Simulation summary

1. Hf2Pd/AlGaN2(0001) Schottky contact: r2SCAN with HSE06 band edges (remark: this method failed its lab check) Φ_Bn 1.36 eV, Φ_Bp 2.82 eV
2. YGa2/O-terminated diamond(110) Schottky contact: r2SCAN with HSE06 band edges (remark: this method failed its lab check) Φ_Bn 4.06 eV, Φ_Bp 1.23 eV
3. P-4m2 AlInAs2(100) [zincblende (110)] with an I-4 trinickel phosphide (100) overlayer: r2SCAN+rVV10 with HSE06 band edges (remark: this method failed a lab check: a barrier's change between two metals on one substrate) Φ_Bn 0.59 eV, Φ_Bp 0.80 eV
4. titanium digermanide/InGaP2(001) Schottky contact: r2SCAN with HSE06 band edges (remark: this method failed a lab check: a barrier's change between two contacts on one III–V crystal; this method failed a lab check: a barrier's change between two nitrides or other such compounds on Si or Ge) Φ_Bn 0.77 eV, Φ_Bp 0.96 eV